Simulation summary

compound  symmetry  system  theory  result  measured
Ir2GeSi  Pmn21  -  DFT (PBE)  D(E) averaged from about 0.2 eV below to about 0.2 eV above E_F 0.476 states/eV per atom  -
ordered NbWS0.5Se3.5  P3m1, No. 156  -  PBE+D3(BJ)  bulk elastic modulus 55 GPa  -
Nb7Co6  R-3m, No. 166  -  RPBE  mean atomic volume 14.7 Å³ per atom  -
Ni6GaAl  P4/mmm  at 3 GPa  DFT (PBE)  D(E) averaged from about 0.2 eV below to about 0.2 eV above E_F 0.773 states/eV per atom; spin polarization around the Fermi energy -49.52 %; maximum local spin moment 0.267 μ_B  -
Gd4EuGeSi2  I4/mcm, No. 140  -  PBE+U  unit-cell parameter a 7.725 Å; c 13.97 Å  -
YPS4  I-4, No. 82  -  DFT (PBE)  directionally averaged hole effective mass (harmonic mean) 0.860 m₀  -
VWSe4  Cmmm, No. 65  -  DFT (PBEsol)  D(E) averaged from about 0.2 eV below to about 0.2 eV above E_F 0.787 states/eV per atom; spin polarization around the Fermi energy 10.34 %; maximum local spin moment 0.348 μ_B  -
Zn5S3Se2  R3m  +4.5% shear strain between [11-20] and [1-100]  DFT (LDA)  directionally averaged hole effective mass (harmonic mean) 0.350 m₀  -
Rh2CdSn  Fm-3m, No. 225  at a pressure of 5 GPa  PET-MAD-S 1.6 (machine-learned potential)  mean atomic volume 15.9 Å³ per atom  -
ordered Ca0.5Ba0.5O2  P2_1/c, No. 14  -  MACE-MPA-0+D3(BJ) (machine-learned potential)  θ_D from the mean sound velocity 352.5 K  -
Ge  Cmcm, No. 63  -  PET-OMat-S (machine-learned potential)  θ_D from the mean sound velocity 301.2 K  Ge (diamond structure, Fd-3m): Debye temperature = 370 K (approximate value)
K3RbSeTe4  Imm2, No. 44  -1% (001) biaxial strain  PET-OMat-S (machine-learned potential)  mean atomic volume 43.4 Å³ per atom  -